Relaxed structures from a DFT study of an O vacancy near the interface of HfO2 on In-terminated InP(001)

They can include metastable forms and reference structures, such as a clean host or a free molecule. Learned potentials proposed many of the starting structures, and made any amorphous part.

A periodic cell (H4Hf80In96O181P80, charge +1, net moment 1 μB), relaxed in HSE06:
441
Lattice="11.8136 11.8136 0 -11.8136 11.8136 0 -0.8021 0.7051 27.9106" pbc="T T T"
H 9.497 10.54 0.111
O 1.326 1.658 0.168
In -2.702 5.616 0.218
O 1.338 13.413 0.246
In -2.703 17.429 0.224
In -0.081 20.639 0.243
In -0.159 8.864 0.268
In 5.241 9.326 0.303
In -6.547 9.362 0.296
H -2.05 10.517 0.53
In -2.994 12.025 0.646
In -0.328 3.076 0.737
In 8.678 11.966 0.669
In -0.23 14.981 0.785
In -9.101 11.996 1.136
In 2.726 11.975 1.181
P -4.663 16.318 1.539
P 7.171 16.307 1.546
P 1.277 4.813 1.648
P 3.99 7.565 1.631
P -1.744 19.326 1.649
P 4.039 19.395 1.616
P -1.765 7.495 1.663
P -4.847 10.592 1.75
P 1.379 16.676 1.676
P 6.909 10.529 1.832
P -7.505 13.746 1.862
P 4.337 13.723 1.893
P 1.049 10.372 2.005
P 1.057 22.199 1.99
P 9.985 13.491 2.167
P -1.762 13.576 2.173
In 5.628 6.071 2.995
In 5.653 17.9 2.997
In -3.332 9.028 3.098
In 8.492 8.989 3.127
In 2.626 3.348 3.225
In -0.263 6.074 3.224
In -0.233 17.914 3.215
In -6.199 12.047 3.322
In 2.67 15.164 3.251
In 2.673 20.752 3.326
In 2.644 8.922 3.351
In 5.6 12.029 3.383
In 8.433 15.028 3.393
In -3.379 15.057 3.381
In 11.491 11.949 3.476
In -0.314 11.971 3.47
P -4.759 7.533 4.605
P 7.038 7.512 4.612
P 1.242 1.713 4.708
P -1.798 4.668 4.744
P 4.185 4.719 4.676
P -1.874 10.432 4.718
P 9.942 10.414 4.739
P -7.706 10.528 4.735
P 1.262 13.535 4.712
P -1.778 16.504 4.729
P 4.22 16.549 4.69
P 1.13 7.522 4.798
P 4.081 10.512 4.763
P -4.758 13.492 4.823
P 1.162 19.357 4.79
P 7.054 13.486 4.854
In -0.317 3.133 6.173
In -3.301 6.124 6.189
In 2.677 6.095 6.216
In -6.204 9.011 6.15
In -0.353 9.035 6.215
In 5.613 9.011 6.156
In -9.175 12.013 6.216
In -3.264 11.96 6.217
In 2.637 12.026 6.233
In 8.56 11.956 6.233
In -6.262 15.005 6.203
In -0.308 14.958 6.162
In 5.564 15.017 6.229
In -3.291 17.936 6.182
In 2.694 17.92 6.219
In -0.332 20.842 6.226
P 1.153 4.622 7.641
P -1.76 13.442 7.648
P 1.169 16.439 7.634
P -1.819 7.564 7.676
P 4.127 7.587 7.681
P -4.733 10.463 7.66
P 1.125 10.546 7.661
P 7.083 10.468 7.67
P 10.056 13.438 7.673
P -7.721 13.517 7.668
P 4.099 13.528 7.681
P -4.753 16.447 7.67
P 7.058 16.461 7.704
P -1.812 19.375 7.675
P 4.134 19.407 7.702
P 1.138 22.352 7.678
In -6.223 11.989 9.046
In 2.594 3.165 9.134
In -0.319 6.097 9.123
In 2.611 9.068 9.117
In 5.607 12.015 9.058
In -3.265 14.922 9.087
In 8.559 14.935 9.108
In 2.605 14.991 9.148
In -0.322 17.892 9.116
In 5.591 6.104 9.16
In -3.263 9.012 9.182
In -0.328 11.979 9.196
In 5.575 17.918 9.207
In -3.243 20.837 9.179
In 2.604 20.864 9.155
In -0.32 23.786 9.214
P -7.704 10.573 10.545
P 4.117 10.575 10.52
P -4.745 13.42 10.536
P 1.137 1.714 10.642
P -1.782 4.599 10.576
P 4.034 4.668 10.608
P 1.116 7.61 10.598
P 7.083 13.439 10.567
P 1.131 13.531 10.622
P -1.777 16.377 10.556
P -4.71 19.352 10.634
P 1.098 19.384 10.619
P -4.714 7.538 10.673
P -1.743 10.425 10.676
P 4.018 16.479 10.668
P -1.74 22.24 10.705
In -6.295 14.895 11.913
In -6.238 9.093 11.997
In 5.609 9.117 11.959
In -3.288 11.914 12.014
In 8.544 11.938 12.049
In -9.163 12.043 12.026
In 2.649 12.042 11.988
In 5.568 14.935 11.969
In -0.279 3.252 12.122
In -3.224 6.004 12.125
In 2.568 6.186 12.106
In -0.295 15.029 12.136
In -3.232 17.799 12.064
In 2.467 17.926 12.185
In -0.332 8.921 12.273
In -0.34 20.705 12.29
P -1.844 13.449 13.444
P -4.819 16.303 13.38
P 4.13 7.745 13.453
P -10.523 10.518 13.51
P -4.776 10.502 13.532
P 1.294 10.555 13.499
P 4.172 13.436 13.527
P 9.966 13.529 13.461
P 7.006 16.352 13.494
P 4.038 19.531 13.45
P 7.045 10.49 13.551
P -7.695 13.507 13.557
P 1.038 4.828 13.652
P -1.805 7.351 13.744
P -1.84 19.114 13.711
P 0.935 16.558 13.763
In -6.244 6.208 14.734
In -0.518 11.79 14.729
In 2.836 15.198 14.674
In -8.922 15.37 14.734
In -6.158 17.977 14.668
In -0.512 23.64 14.66
In -3.57 14.654 14.825
In -3.462 8.88 14.988
In 2.966 9.362 15.038
In -6.102 12.101 14.978
In 5.721 12.06 15.035
In 8.249 14.651 14.968
In -3.428 20.671 14.966
In -8.845 9.366 15.056
O -1.656 21.945 15.147
O -1.638 10.091 15.259
O 3.961 16.872 15.546
O 4.075 5.154 15.573
In -0.448 6.069 15.604
O -4.999 7.517 15.775
In -0.863 17.789 15.769
O -4.751 18.988 15.839
O -4.714 13.299 15.935
O -2.4 16.059 15.862
O 4.451 10.595 16.046
O -7.4 10.676 15.978
O 7.056 13.295 15.996
H 1.994 8.689 16.276
H 2.253 20.564 16.508
O -0.941 4.31 16.675
O 2.506 14.774 16.734
O -0.393 19.685 16.725
O -0.223 23.56 16.709
O -0.309 11.792 16.791
O -9.287 15.123 16.761
O -0.542 7.804 16.939
Hf -1.099 21.602 17.02
O 1.105 5.776 17.117
Hf -1.125 9.791 17.148
O 0.93 17.438 17.111
O -3.213 20.793 17.134
O -3.193 5.977 17.229
O -3.22 9.112 17.237
Hf 2.99 16.816 17.32
Hf 3.341 5.237 17.459
Hf -2.752 4.126 17.601
O 5.091 12.946 17.711
O -6.889 12.969 17.708
O -4.86 15.398 17.711
Hf -4.415 7.39 17.772
O 9.184 13.761 17.781
Hf -2.922 15.819 17.767
Hf -4.631 19.168 17.825
O 3.041 7.243 17.901
Hf -7.053 10.863 17.93
O -5.057 11.235 17.86
O 6.841 11.216 17.865
O -2.797 13.768 17.927
O -0.187 14.638 17.916
O -1.615 17.501 17.855
O 3.131 18.76 17.918
Hf 4.864 10.853 17.977
O 7.169 15.514 18.144
O -6.061 8.81 18.207
Hf -4.829 13.312 18.17
Hf 7.153 13.339 18.228
Hf -8.664 13.844 18.228
Hf 3.401 13.796 18.246
Hf 1.029 19.328 18.209
O 0.693 2.285 18.261
Hf 0.978 7.512 18.33
O 5.849 8.752 18.301
O 0.705 9.533 18.27
O 9.788 11.019 18.338
O 4.368 15.696 18.268
O -6.42 18.052 18.288
O 0.629 21.306 18.265
Hf -0.874 0.979 18.351
Hf 0.302 4.192 18.432
O -8.965 11.745 18.438
O 2.94 11.775 18.415
Hf -0.953 12.877 18.399
O -7.439 15.612 18.398
O -2.018 11.024 18.528
O -5.875 6.315 18.797
Hf 0.009 16.354 18.786
O -4.01 17.394 18.905
Hf 8.122 10.104 19.047
O 2.077 4.926 19.136
Hf -3.775 10.162 19.095
O 1.999 16.506 19.148
O -1.644 4.155 19.226
Hf -7.383 7.687 19.334
Hf 4.283 7.683 19.444
O -3.328 19.752 19.382
O -3.377 7.87 19.523
O -7.85 9.76 19.547
Hf -5.854 16.333 19.453
O 4.014 9.789 19.555
O -11.469 11.727 19.628
O 0.448 11.893 19.617
O -1.95 15.947 19.598
Hf 5.798 16.225 19.604
Hf -9.99 10.378 19.681
Hf 1.881 10.453 19.667
O -0.225 18.578 19.777
O 7.765 12.298 19.942
O 6.13 14.262 19.929
O -5.499 14.38 19.881
O 2.11 19.982 19.922
O -0.267 7.137 19.975
O 2.189 8.19 20.024
O -4.108 12.194 19.99
Hf -2.322 18.093 19.979
O 3.1 14.24 20.166
O -8.744 14.281 20.154
O -1.405 1.5 20.457
O 4.162 5.635 20.517
O -1.443 13.277 20.518
O 0.359 4.039 20.582
O 4.104 17.134 20.628
O -2.334 21.908 20.646
O -5.08 9.806 20.72
O 6.801 9.81 20.651
O -2.304 9.887 20.742
O -6.81 12.078 20.793
O 5.009 12.08 20.77
O 0.246 15.855 20.769
Hf 2.286 4.313 21.093
Hf -2.146 7.221 21.078
Hf 2.247 16.047 21.121
Hf -1.526 3.397 21.229
Hf -0.882 11.427 21.225
O -7.006 7.882 21.343
O 0.558 9.898 21.325
Hf -0.899 23.288 21.265
O 4.846 8.008 21.427
Hf -6.954 10.167 21.433
O 0.532 21.675 21.398
Hf 4.976 10.199 21.488
O -9.009 11.082 21.497
O 2.836 11.062 21.522
Hf -5.067 13.212 21.466
Hf 6.777 13.185 21.462
Hf -1.617 15.08 21.475
O -5.33 16.806 21.506
O 6.484 16.751 21.543
O -2.494 5.3 21.609
Hf 1.004 7.793 21.669
O -2.531 17.029 21.725
Hf 1.069 19.599 21.74
Hf -8.443 13.074 21.772
Hf 3.41 13.057 21.809
O 8.262 14.614 21.959
O -3.588 14.559 22.096
Hf 8.192 9.876 22.161
Hf -3.674 10.019 22.194
O 1.79 5.967 22.338
O -9.837 14.525 22.295
O 1.959 14.459 22.312
O 1.884 17.747 22.357
Hf 4.97 17.863 22.371
Hf -6.791 17.956 22.351
O -3.503 7.991 22.462
O -0.753 7.696 22.573
O 0.382 12.224 22.597
O -11.398 12.258 22.609
O 5.017 13.911 22.596
O -6.838 13.954 22.552
O -3.633 19.782 22.56
O 6.686 11.355 22.662
O -5.049 11.514 22.736
O -2.199 11.3 22.824
O 9.637 11.202 22.863
O -0.631 3.337 23.014
O -0.39 19.486 22.958
O 2.354 20.574 22.967
Hf -3.918 4.557 23.126
O 2.151 8.701 23.087
O -7.891 16.396 23.138
Hf 1.606 10.68 23.246
O -0.659 15.148 23.241
Hf -3.96 16.431 23.185
Hf -10.218 10.68 23.261
O 3.961 16.309 23.316
O -7.138 10.131 23.432
O 4.574 10.149 23.472
O -9.092 12.558 23.737
Hf 0.701 2.114 23.824
O 2.677 12.528 23.754
O -5.274 6.049 23.851
Hf 0.715 13.853 23.892
O -5.307 17.883 23.884
O 4.014 6.839 24.145
O 4.042 18.608 24.149
O -2.726 5.95 24.237
O -0.135 9.97 24.218
O -3.776 9.813 24.261
O 8.033 9.843 24.316
O -2.744 17.757 24.334
O -0.073 21.821 24.316
Hf 2.229 5.687 24.383
Hf -7.226 14.842 24.414
O 6.664 15.022 24.36
O -5.277 15.087 24.363
Hf 2.209 17.455 24.421
Hf -3.784 7.714 24.537
Hf 4.721 14.787 24.495
Hf -3.776 19.561 24.537
O -2.765 3.465 24.584
O 2.17 3.611 24.641
O 0.126 5.992 24.691
Hf -5.58 10.891 24.673
Hf 6.22 10.852 24.665
O 10.776 12.729 24.74
O -2.88 15.261 24.656
O 2.003 15.4 24.683
O -5.789 8.444 24.818
O 5.996 8.493 24.845
Hf -8.08 8.789 24.806
Hf -1.946 10.83 24.802
O -0.996 12.708 24.768
Hf -1.945 22.605 24.827
Hf 3.695 8.809 24.871
O 0.156 17.692 24.867
Hf -0.117 19.832 24.925
Hf -0.094 8.073 24.965
O -6.599 12.699 24.965
O 5.168 12.665 24.967
O -9.358 10.362 25.104
O 2.379 10.364 25.144
Hf -1.411 4.749 25.241
O 7.942 12.045 25.299
Hf -1.433 16.501 25.265
O 1.956 19.408 25.256
O 1.949 7.586 25.352
O -2.023 8.502 25.371
O -3.87 11.98 25.359
O -2.015 20.37 25.414
Hf -4.035 13.938 25.625
O -0.084 3.254 25.735
Hf -6.32 6.508 25.715
Hf 7.95 13.966 25.662
Hf -6.331 18.364 25.736
Hf -8.445 12.09 25.762
Hf 3.342 12.08 25.783
O -10.406 13.041 25.877
O 1.386 13.046 25.906
O -0.177 15.037 25.961
O -6.871 16.441 26.007
O 5.095 16.378 26.047
O -7.014 10.409 26.127
O 4.762 10.408 26.142
O -4.441 6.852 26.387
O -8.125 14.205 26.369
O 3.682 14.212 26.383
O -4.481 18.671 26.426
Hf -0.591 1.192 26.605
Hf 1.827 3.275 26.611
O 2.147 5.24 26.644
O -7.648 7.711 26.639
O 4.158 7.739 26.679
O -1.156 11.045 26.726
Hf -0.639 13.014 26.672
Hf 1.811 15.083 26.654
O 2.282 17.035 26.661
O -1.146 22.893 26.773
O 0.167 8.245 27.03
O -2.461 13.761 26.988
O 9.499 13.935 27.013
O 0.249 20.019 27.084
O -2.019 5.102 27.155
O -2.037 16.885 27.208
O -5.085 14.078 27.325
O 6.771 14.055 27.305
In 1.968 7.147 27.537
In 2.048 18.976 27.491
O -8.711 11.627 27.741
O 3.1 11.62 27.766
In -6.693 15.29 27.83
In 5.154 15.254 27.869

A periodic cell (H4Hf80In96O181P80), relaxed in HSE06:
441
Lattice="11.8136 11.8136 0 -11.8136 11.8136 0 -0.8021 0.7051 27.9106" pbc="T T T"
H 9.484 10.554 0.082
O 1.336 1.656 0.178
In -2.718 5.62 0.242
In -2.769 17.481 0.214
In -0.128 8.831 0.266
In 5.211 9.3 0.252
O 1.456 13.239 0.255
In -0.087 20.647 0.263
In -6.57 9.373 0.35
H -2.006 10.505 0.643
In -0.24 15.012 0.572
In 8.64 11.945 0.681
In -2.973 12.017 0.674
In -0.354 3.045 0.751
In 2.775 11.904 1.22
In -9.11 12.017 1.175
P -4.686 16.326 1.534
P 1.259 4.787 1.647
P 3.975 7.548 1.615
P 7.174 16.305 1.581
P 1.376 16.641 1.619
P 4.027 19.389 1.637
P -1.756 7.49 1.673
P -1.76 19.335 1.654
P 6.88 10.491 1.818
P -4.84 10.595 1.761
P 4.378 13.682 1.902
P -7.505 13.761 1.883
P 1.069 10.319 2.03
P 1.05 22.203 2.007
P -1.696 13.624 2.107
P 9.955 13.465 2.182
In 5.609 6.062 2.993
In 5.65 17.902 3.013
In -3.318 9.03 3.098
In 8.478 8.98 3.132
In 2.608 3.348 3.236
In -0.266 6.052 3.228
In 2.676 15.139 3.205
In -0.23 17.893 3.173
In -6.194 12.056 3.324
In -3.352 15.051 3.334
In 2.668 20.752 3.338
In 2.651 8.882 3.372
In -0.3 11.98 3.42
In 5.62 12 3.403
In 8.43 15.019 3.418
In 11.471 11.939 3.491
P -4.753 7.538 4.607
P 7.024 7.499 4.611
P 1.228 1.705 4.716
P 4.173 4.716 4.683
P 9.924 10.402 4.749
P -7.704 10.534 4.733
P -1.86 10.453 4.699
P 1.269 13.531 4.69
P -1.776 16.5 4.705
P 4.205 16.531 4.674
P -1.801 4.66 4.759
P 1.125 7.495 4.812
P 4.081 10.491 4.77
P -4.735 13.504 4.802
P 1.149 19.338 4.771
P 7.053 13.471 4.873
In -6.206 9.013 6.145
In -0.31 14.952 6.135
In -0.325 3.124 6.185
In -3.308 6.121 6.194
In 2.671 6.081 6.235
In -0.354 9.039 6.2
In 5.611 8.997 6.165
In -9.181 12.008 6.215
In -3.258 11.964 6.205
In 2.633 12.019 6.221
In -6.252 15.002 6.188
In 5.549 15.008 6.225
In -3.289 17.925 6.168
In 2.685 17.909 6.203
In -0.338 20.823 6.216
In 8.555 11.947 6.252
P -4.734 10.472 7.646
P -1.756 13.443 7.642
P 1.15 16.435 7.615
P 1.143 4.613 7.651
P -1.819 7.568 7.667
P 4.12 7.583 7.691
P 1.121 10.543 7.656
P 7.074 10.457 7.678
P 10.046 13.434 7.682
P -7.72 13.518 7.654
P 4.086 13.518 7.675
P -4.752 16.445 7.666
P 7.046 16.454 7.698
P -1.818 19.362 7.669
P 4.124 19.403 7.683
P 1.13 22.341 7.666
In -6.234 11.985 9.036
In 2.591 3.154 9.131
In -0.332 6.094 9.126
In 2.604 9.071 9.124
In 5.596 12.008 9.06
In -3.26 14.925 9.082
In 8.546 14.932 9.116
In 2.581 14.985 9.126
In -0.322 17.892 9.114
In 2.597 20.855 9.144
In 5.591 6.101 9.16
In -3.27 9.014 9.167
In -0.332 11.975 9.194
In 5.559 17.913 9.195
In -3.238 20.833 9.175
In -0.328 23.773 9.209
P -7.716 10.57 10.536
P 4.104 10.576 10.532
P -4.752 13.421 10.524
P 1.122 1.71 10.626
P -1.791 4.599 10.574
P 4.021 4.673 10.6
P -4.72 7.539 10.644
P 1.107 7.611 10.599
P 7.067 13.43 10.559
P 1.131 13.52 10.62
P -1.775 16.377 10.559
P 3.976 16.483 10.632
P -4.716 19.36 10.627
P 1.091 19.389 10.622
P -1.75 10.417 10.671
P -1.737 22.227 10.7
In -6.308 14.897 11.892
In 5.533 14.946 11.926
In -6.251 9.071 11.973
In 5.609 9.123 11.966
In -3.305 11.906 11.995
In 8.557 11.947 12.042
In -9.209 12.019 12.007
In 2.642 12.043 12.014
In -3.22 17.83 12.049
In -0.314 3.219 12.13
In -3.263 5.987 12.118
In 2.553 6.185 12.112
In -0.28 15.03 12.13
In 2.463 17.928 12.183
In -0.345 8.908 12.279
In -0.328 20.722 12.308
P -4.841 16.345 13.333
P -1.839 13.433 13.413
P 6.97 16.323 13.425
P 4.121 7.747 13.454
P -4.788 10.482 13.512
P 1.275 10.548 13.52
P 7.056 10.49 13.543
P 4.175 13.443 13.528
P -7.755 13.526 13.511
P 9.916 13.542 13.457
P 4.035 19.534 13.458
P 1.014 4.831 13.649
P -10.519 10.526 13.562
P -1.814 7.329 13.74
P -1.834 19.125 13.72
P 0.938 16.556 13.771
In -6.226 6.179 14.687
In -0.555 11.77 14.738
In -3.54 14.726 14.718
In 2.845 15.201 14.69
In -8.939 15.396 14.736
In -6.155 17.997 14.679
In -0.542 23.682 14.661
In -6.22 12.057 14.866
In -3.461 8.864 14.975
In 2.983 9.378 15.047
In 5.777 12.097 15.028
In -3.42 20.688 14.982
In -8.81 9.362 15.096
In 8.328 14.819 15.109
O -1.651 21.959 15.156
O -1.677 10.087 15.294
O 4.097 5.146 15.582
In -0.45 6.071 15.639
O 3.958 16.883 15.556
O -4.787 13.332 15.74
O -4.995 7.509 15.766
O -2.373 16.045 15.844
In -0.849 17.802 15.774
O -4.735 18.987 15.843
O 4.474 10.609 16.03
O 7.083 13.29 16.028
O -7.34 10.639 16.051
H 2.045 8.698 16.312
H 2.264 20.515 16.517
O -0.874 4.335 16.736
O -0.385 19.702 16.739
O -0.222 23.59 16.716
O -0.417 11.809 16.809
O 2.495 14.787 16.758
O -9.279 15.15 16.76
O -0.543 7.837 16.941
Hf -1.075 21.628 17.024
O 0.944 17.463 17.133
O 1.127 5.807 17.169
Hf -1.159 9.796 17.194
O -3.196 20.792 17.151
O -3.135 6.034 17.261
O -3.245 9.171 17.283
Hf 3.005 16.829 17.336
Hf 3.401 5.219 17.487
O -6.971 12.979 17.52
O -4.826 15.505 17.549
Hf -2.74 4.165 17.593
O 5.106 12.954 17.726
Hf -4.429 7.394 17.76
Hf -4.984 13.484 17.796
Hf -2.849 15.783 17.761
O -1.625 17.5 17.835
Hf -4.606 19.136 17.834
O 3.073 7.22 17.913
O 6.852 11.209 17.886
O -2.904 13.695 17.916
O 9.206 13.755 17.869
O -0.42 14.734 17.865
Hf -7.006 10.898 18.03
Hf 4.874 10.874 17.958
O 3.146 18.762 17.977
O -6.03 8.871 18.216
O -5.025 11.417 18.244
Hf 7.187 13.354 18.216
Hf -8.723 13.851 18.238
O 7.204 15.553 18.207
Hf 1.038 19.35 18.217
O 0.765 2.26 18.296
Hf 0.998 7.552 18.323
O 5.868 8.712 18.298
O 0.702 9.571 18.255
Hf 3.427 13.814 18.256
O 4.389 15.716 18.278
O -6.39 18.004 18.302
O 0.663 21.33 18.262
Hf -0.865 0.992 18.385
Hf 0.339 4.187 18.45
O 9.811 11.021 18.355
O 2.945 11.795 18.389
Hf -1.01 12.91 18.413
O -7.359 15.541 18.383
O -8.924 11.756 18.514
O -1.949 10.978 18.739
O -5.884 6.343 18.819
Hf -0.005 16.398 18.811
O -3.997 17.356 18.947
Hf 8.138 10.1 19.047
O 2.167 4.8 19.124
O 1.991 16.449 19.143
O -1.587 4.095 19.236
Hf -3.748 10.068 19.228
Hf -7.36 7.727 19.361
Hf 4.314 7.691 19.433
O -3.331 19.733 19.398
O -3.408 7.854 19.514
O 4.037 9.802 19.534
Hf -5.817 16.292 19.47
O -7.833 9.762 19.597
O 0.446 11.944 19.596
O -1.959 15.981 19.637
Hf 5.82 16.228 19.636
Hf -9.981 10.372 19.724
Hf 1.87 10.509 19.65
O -11.455 11.719 19.657
O -5.277 14.266 19.773
O -0.233 18.543 19.764
O 6.125 14.266 19.94
O 2.089 19.992 19.95
O -0.241 7.177 19.98
O 2.211 8.214 19.999
O 7.778 12.299 19.954
Hf -2.344 18.081 20.032
O 3.095 14.225 20.172
O -8.663 14.271 20.173
O -1.373 1.5 20.5
O 4.194 5.61 20.493
O -1.448 13.327 20.491
O 0.398 4.081 20.61
O 6.809 9.805 20.647
O -3.707 11.726 20.694
O -6.746 12.047 20.725
O 4.097 17.038 20.699
O -2.319 21.903 20.657
O -5.126 9.629 20.768
O 5.024 12.091 20.782
O 0.228 15.855 20.793
O -2.218 9.587 20.851
Hf 2.324 4.288 21.108
Hf -2.153 7.34 21.113
Hf -0.999 11.38 21.126
Hf 2.235 16.036 21.125
Hf -1.513 3.428 21.227
O 0.534 9.909 21.289
Hf -0.888 23.291 21.294
O -7.077 7.83 21.384
O 4.854 7.993 21.419
Hf -4.999 13.117 21.445
O 0.554 21.681 21.429
Hf -6.917 10.161 21.516
Hf 4.979 10.204 21.459
O -8.973 11.076 21.537
O 2.829 11.089 21.483
Hf 6.806 13.197 21.461
Hf -1.63 15.083 21.506
O -5.347 16.736 21.512
O -2.477 5.336 21.641
Hf 1.029 7.8 21.639
O 6.481 16.77 21.576
Hf -8.392 13.055 21.775
Hf 3.438 13.065 21.811
O -2.56 17.009 21.772
Hf 1.079 19.598 21.78
O 8.278 14.643 21.953
O -3.602 14.515 22.128
Hf 8.195 9.878 22.16
Hf -3.693 10.09 22.208
O 1.817 5.982 22.317
O -9.807 14.481 22.288
O 1.977 14.465 22.323
Hf -6.804 17.935 22.337
O 1.9 17.74 22.371
Hf 4.93 17.834 22.42
O -3.526 7.991 22.503
O 0.32 12.212 22.505
O -0.689 7.696 22.647
O -11.385 12.245 22.65
O -6.773 13.896 22.553
O 5.036 13.934 22.607
O -3.635 19.779 22.554
O 6.708 11.369 22.657
O -2.144 11.256 22.847
O -5.237 11.41 22.772
O 9.633 11.202 22.875
O -0.591 3.328 23.002
O 2.217 8.746 23.002
O -0.406 19.482 22.965
O 2.313 20.556 23.036
Hf -3.882 4.598 23.113
O -7.902 16.354 23.088
Hf 1.559 10.684 23.18
Hf -4.005 16.386 23.218
Hf -10.201 10.683 23.298
O -0.708 15.142 23.314
O 4.579 10.185 23.436
O -7.228 10.087 23.504
O 3.926 16.287 23.461
O 2.63 12.509 23.713
Hf 0.712 2.116 23.824
O -9.045 12.567 23.762
Hf 0.699 13.779 23.818
O -5.286 6.055 23.878
O -5.338 17.87 23.873
O 3.988 6.816 24.114
O -0.13 9.968 24.224
O 4.03 18.613 24.189
O -2.723 5.976 24.29
O -3.791 9.825 24.261
O 8.017 9.839 24.319
O -2.8 17.745 24.347
O -0.088 21.827 24.327
Hf 2.202 5.678 24.361
Hf -7.26 14.802 24.403
O 6.725 15.011 24.378
O -5.32 15.087 24.389
Hf -3.806 7.732 24.55
Hf 4.802 14.772 24.529
Hf 2.17 17.444 24.464
Hf -3.808 19.559 24.53
O -2.723 3.472 24.566
O 2.182 3.6 24.639
Hf 6.211 10.852 24.644
O 0.119 5.95 24.688
Hf -5.615 10.822 24.725
O -2.926 15.238 24.695
O 1.72 15.443 24.707
O 5.951 8.491 24.788
Hf 3.667 8.822 24.786
Hf -1.949 10.817 24.82
O -1.013 12.729 24.787
O 10.745 12.74 24.759
Hf -1.961 22.608 24.839
Hf -0.146 8.044 24.888
O -5.792 8.474 24.876
Hf -8.127 8.771 24.884
O 5.145 12.654 24.948
O 0.11 17.717 24.883
Hf -0.137 19.845 24.943
O -6.594 12.682 25.025
O 2.364 10.373 25.088
O -9.401 10.367 25.162
Hf -1.471 16.51 25.238
Hf -1.419 4.755 25.285
O 1.905 7.6 25.251
O 7.942 12.049 25.3
O 1.928 19.393 25.31
O -2.041 8.544 25.377
O -3.901 11.95 25.357
O -2.04 20.364 25.412
Hf -4.095 13.901 25.642
O -0.075 3.257 25.744
Hf -6.327 6.491 25.746
Hf 3.316 12.078 25.737
Hf 8.013 13.969 25.671
Hf -6.383 18.369 25.711
Hf -8.45 12.085 25.799
O 1.312 13.108 25.806
O -10.411 13.042 25.878
O -6.908 16.448 26
O 4.741 10.408 26.103
O 5.165 16.357 26.111
O -7.06 10.388 26.182
O 3.643 14.217 26.313
O -4.455 6.862 26.416
O -8.14 14.205 26.384
O -0.337 15.197 26.382
O -4.555 18.731 26.42
Hf -0.574 1.183 26.612
Hf 1.819 3.288 26.617
O 2.132 5.256 26.624
O 4.09 7.76 26.632
O 2.325 17.012 26.647
O -7.658 7.675 26.683
O -1.142 11.036 26.747
Hf -0.652 12.998 26.701
Hf 1.777 15.065 26.659
O -1.151 22.892 26.784
O 0.156 8.21 26.996
O -2.516 13.672 26.983
O 9.539 13.97 27.041
O 0.228 20.018 27.106
O -2.04 5.099 27.191
O -2.155 16.984 27.158
O 6.783 14.039 27.29
O -5.108 14.075 27.355
In 1.966 7.176 27.475
In 2.01 18.934 27.536
O 3.075 11.601 27.709
O -8.723 11.645 27.784
In -6.709 15.298 27.825
In 5.182 15.244 27.908
